Computed values

Cd5 Pb1 Se6 [No. 12] by SevenNet-l3i5 (machine-learned potential) -> formation energy per atom -0.50 eV per atom
N4 O2 Ti3 Zr1 [No. 8] by r²SCAN+rVV10 -> formation energy per atom -2.23 eV per atom
MgZnSe2 [P3m1] by WC -> formation energy per atom -0.92 eV per atom
Ca1 Hf1 Se3 [No. 2] by optPBE-vdW -> formation energy per atom -1.53 eV per atom
Cd2 Mg3 Se6 Zn1 [No. 1] by r²SCAN -> formation energy per atom -1.12 eV per atom
Al1 As1 Ga2 Sb2 [No. 44] by AM05 (remark: doubtful: it includes the strain energy of another functional's geometry) -> formation energy per atom -0.19 eV per atom
Cd2 O1 S1 [No. 8] by r²SCAN+D3(BJ)-ATM -> formation energy per atom -0.98 eV per atom
Re1 Rh1 Zr2 [No. 123] by GGA-PBEsol -> formation energy per atom -0.59 eV per atom
MoPt2Co [P4/mmm] by GGA-PBEsol -> formation energy per atom -0.19 eV per atom
I1 Li6 N1 O5 [No. 216] by SevenNet-l3i5 (machine-learned potential) -> formation energy per atom -1.36 eV per atom
Co1 Nb2 Rh5 [No. 139] by HSE -> formation energy per atom -0.52 eV per atom
MgPd4Zn2Ga [P4/mmm] by r²SCAN+SOC -> formation energy per atom -0.64 eV per atom
Au1 In1 Zr1 [No. 186] by HSE (remark: doubtful: it includes the strain energy of another functional's geometry) -> formation energy per atom -0.52 eV per atom
P2Te5 [C2/m] by mBEEF (remark: doubtful: it includes the strain energy of another functional's geometry) -> formation energy per atom 0.18 eV per atom
Cs1 Rb1 S4 Sn1 Th1 [No. 10] by HSE -> formation energy per atom -1.47 eV per atom
Sn2Se3Te [P3m1] by HSE06+D3(BJ) -> formation energy per atom -0.34 eV per atom
Ge4 Hf1 V4 Zr3 [No. 107] by PET-OMat-S (machine-learned potential) -> formation energy per atom -0.66 eV per atom
Ca1 Ga2 Si2 [No. 164] by r²SCAN -> formation energy per atom -0.27 eV per atom
Co2 Sb2 Ti1 V1 [No. 115] by BLYP -> formation energy per atom -0.36 eV per atom
ordered Cd0.2Zn0.8Te [No. 44] by GGA-PBEsol -> formation energy per atom -0.39 eV per atom
Mn1 Nb1 Ta1 [No. 46] by DFT-LDA (remark: doubtful: it includes the strain energy of another functional's geometry) -> formation energy per atom 0.02 eV per atom
HfZrBr5Cl [Cm] by r²SCAN+D3(BJ) -> formation energy per atom -1.81 eV per atom
Cu1 Hf4 Rh1 [No. 123] by PET-MAD-S 1.6 (machine-learned potential) -> formation energy per atom -0.39 eV per atom
Co1 Ni4 [No. 71] by HSE -> formation energy per atom -0.13 eV per atom